Computed values

Compound & Symmetry & System & Method & Result \\
\hline
vanadium dioxyfluoride (VO$_{2}$F) & P2$_{1}$2$_{1}$2$_{1}$ & - & HSE06 & calculated electronic band gap 3.00 eV \\
sodium scandium titanium nitride (NaScTi$_{6}$N$_{8}$) & Fm$\bar{3}$m & (100) facet & r²SCAN & surface energy per unit area 1.15 J/m^2 \\